Calculated properties

crystal & symmetry & theory & remark & E$_{mix}$ (ref. Ba$_3$As$_2$S$_8$ and Ba$_3$Bi$_2$S$_8$, both P-3m1) [meV atom⁻¹] \\
\hline
Ba3BiAsS8 & P3m1 & sX-LDA & doubtful: it includes the strain energy of another functional's geometry & 12.91 \\